Simulation summary

Q: What does rev-vdW-DF2 give for 4H-SnS2 (uniaxial strain ∥ [11-20]: -1.2%)?
A: The energy difference ΔE with respect to the unstrained lattice is 1.240 meV atom⁻¹ and the uniaxial normal stress (compression negative) is -1.373 GPa.

Task: estimate the optB86b-vdW result for BaPtTe in P-6m2.
Answer: theoretical band gap 0.00 eV

Task: estimate the PBEsol result for VNb2C3 in P-3m1, no. 164.
Answer: heat of formation -0.56 eV/atom

Task: estimate the PBEsol result for AuV2C in R-3m, no. 166.
Answer: cell volume per atom 12.1 Å^3/atom

Q: What does GW (G0W0 from HSE06) give for BaSiP2O8 in C2/m (at 3 GPa)?
A: The theoretical lowest direct band-gap energy E_dir is 8.886 eV.

Q: What does vdW-DF3-opt1 give for AlGaNSb in P-4m2, no. 115?
A: The heat of formation is -0.21 eV/atom.

Q: What does WC give for Zn2Hg2Se3Te in R3m, no. 160 (remark: doubtful: it includes the strain energy of another functional's geometry)?
A: The heat of formation is -0.33 eV/atom.

Task: estimate the HSE06 result for AlAgIrMg in F-43m, no. 216.
Answer: heat of formation -0.45 eV/atom

Task: estimate the TASK result for ScMgTlI2Br4 in C2, no. 5 (remark: doubtful).
Answer: directionally averaged hole effective mass (harmonic mean) 1.908 m0

Q: What does SevenNet-l3i5 (machine-learned potential) give for ordered Zr0.5Ti0.5Si in Pmn2_1, no. 31 (remark: without LO-TO splitting)?
A: The highest phonon wavenumber at q = 0 (without LO–TO splitting) is 412 cm-1.

Task: estimate the r²SCAN-L result for HfFr2F6 in P-3m1, no. 164.
Answer: heat of formation -3.58 eV/atom

Q: What does rVV10 give for Pt4ZrS5Se5 in P3m1?
A: The cell volume per atom is 21.3 Å^3/atom.

Q: What does SOGGA give for TiW2Ru in Immm?
A: The theoretical band gap is 0.00 eV.

Q: What does PBEsol give for Sr3SSe2 in P-3m1, no. 164?
A: The theoretical lowest direct band-gap energy E_dir is 2.611 eV.

Task: estimate the r²SCAN result for Zn4N2BrI in R-3m, no. 166.
Answer: crystallographic density Dx 6.605 g/cm³, average nearest-neighbor distance 2.364 Å, a-axis lattice constant 3.410 Å, lattice parameter c 37.17 Å and ⟨dNN⟩ (Zn site, 3-fold coordination) 2.177 Å

Q: What does r²SCAN+D3(BJ) give for InCl3 in C2/m, no. 12?
A: The cell volume per atom is 26.6 Å^3/atom.

Q: What does PBEsol give for LaHf2Cd3In6 in C2/m?
A: The density of states within about 0.4 eV of the Fermi energy is 0.387 states/eV per atom, the G_Hill is 42.22 GPa, the aggregate Young's modulus Y (VRH) is 107.4 GPa, the Hill-averaged Poisson ratio is 0.272, the polycrystalline longitudinal elastic wave velocity vl is 3.775 km/s and the polycrystalline shear wave velocity is 2.114 km/s.

Task: estimate the evGW@r²SCAN result for BiHgLiF6 in P3, no. 143.
Answer: theoretical band gap 6.41 eV

Task: estimate the LDA result for Ba3OS2 in P-3m1, no. 164.
Answer: lowest zone-center optical phonon frequency (negative if imaginary) 56.47 cm-1, mean high-frequency relative permittivity 5.120, isotropically averaged refractive index n(λ → ∞) 2.263 and birefringence n∥ − n⊥ relative to the optic axis 0.013

Task: estimate the rMS-RPBEl result for TaAlW2 in Fm-3m.
Answer: heat of formation 0.13 eV/atom

Q: What does DSH give for Ca4P2ClBr in P2/m, no. 10?
A: The theoretical band gap is 2.95 eV.

Task: estimate the r²SCAN result for MoCdN2 in P6_3mc, no. 186 (remark: without LO-TO splitting).
Answer: highest phonon wavenumber at q = 0 (without LO–TO splitting) 739 cm-1

Task: estimate the evGW0@r²SCAN result for Zn2Si2PAs3 in C2, no. 5 ((001) plane strained biaxially by +2%).
Answer: theoretical lowest direct band-gap energy E_dir 1.775 eV

Q: What does r²SCAN0 give for ordered Si0.875Sn0.125 in I-42m, no. 121?
A: The cell volume per atom is 21.4 Å^3/atom.